Hg2Ta3Se6 [P3m1]
functional: r2SCAN+rVV10
ρ: 9.23 g cm⁻³
energy relative to the most stable decomposition products: 14 meV atom⁻¹
atomization energy per atom: 4.64 eV per atom
density of states at the Fermi level: 0.50 per eV per atom

Zr3O [R-3c]
functional: r²SCAN
ρ: 6.68 g cm⁻³
energy relative to the most stable decomposition products: -13 meV atom⁻¹
atomization energy per atom: 6.50 eV per atom
density of states at the Fermi level: 0.34 per eV per atom

Mo₂O₄(P₂O₇) [Cc]
functional: r2SCAN+U
ρ: 3.49 g cm⁻³

Cs₂NaPd₃IrTe₆ [R-3m]
functional: r2SCAN+rVV10
ρ: 6.62 g cm⁻³
energy relative to the most stable decomposition products: 25 meV atom⁻¹
atomization energy per atom: 3.66 eV per atom

ordered Ga₀.₅Al₀.₅P [Pmc2₁]
functional: r²SCAN
ρ: 3.22 g cm⁻³
energy relative to the most stable decomposition products: 11 meV atom⁻¹
atomization energy per atom: 3.92 eV per atom

ordered Rb₀.₅Na₀.₅AlC₂N₄ [P4₁22]
functional: r²SCAN
ρ: 2.19 g cm⁻³
energy relative to the most stable decomposition products: 20 meV atom⁻¹
atomization energy per atom: 5.45 eV per atom

Y₄AsSe₃ [P6₃/mmc]
functional: PBEsol
ρ: 5.85 g cm⁻³
energy relative to the most stable decomposition products: 53 meV atom⁻¹
density of states at the Fermi level: 0.46 per eV per atom

Lu₂Mo₂O₇ [I4₁/a]
functional: r2SCAN+U
ρ: 8.18 g cm⁻³
energy relative to the most stable decomposition products: 5 meV atom⁻¹

Cu₆Al₂Si [Immm]
functional: r²SCAN
ρ: 7.05 g cm⁻³
energy relative to the most stable decomposition products: 60 meV atom⁻¹
atomization energy per atom: 4.04 eV per atom
density of states at the Fermi level: 0.24 per eV per atom

CuFe₂P₂N₅ [Cmc2₁]
functional: r2SCAN+rVV10
ρ: 5.09 g cm⁻³
energy relative to the most stable decomposition products: -18 meV atom⁻¹
atomization energy per atom: 4.84 eV per atom

Ca₅Sm₂Rh [C2/m]
functional: PBEsol
ρ: 3.51 g cm⁻³
density of states at the Fermi level: 1.19 per eV per atom

Re₆RuOs [P-3m1]
functional: r²SCAN
ρ: 20.23 g cm⁻³
energy relative to the most stable decomposition products: 0 meV atom⁻¹
density of states at the Fermi level: 0.66 per eV per atom

Cu₄S₅ [I-42m]
functional: r2SCAN+rVV10
ρ: 4.98 g cm⁻³
energy relative to the most stable decomposition products: 148 meV atom⁻¹
atomization energy per atom: 3.66 eV per atom
density of states at the Fermi level: 0.71 per eV per atom

rock salt BaTe
functional: r²SCAN
ρ: 4.99 g cm⁻³
energy relative to the most stable decomposition products: -312 meV atom⁻¹
atomization energy per atom: 4.27 eV per atom
measured: density = 5.13 g/cm³ (298 K), cohesive energy = 707 kJ/mol (heats of formation)

Lu₃HfN₄ [Pm-3m]
functional: PBEsol
ρ: 12.67 g cm⁻³
energy relative to the most stable decomposition products: 24 meV atom⁻¹
density of states at the Fermi level: 0.13 per eV per atom

AlCrO₃ [R3c]
functional: r2SCAN+U
ρ: 4.61 g cm⁻³
energy relative to the most stable decomposition products: 17 meV atom⁻¹